Compound	System	Method	Remark	Surface binding energy of the solute relative to a substitutional site in bulk Mo, negative for binding, for the site inherited from the cleaved boundary [eV]
Bi at the Σ5 (210)[001] symmetric tilt grain boundary in bcc Mo	one solute atom per 0.89 nm²	r2SCAN	not checked against measurements	-3.80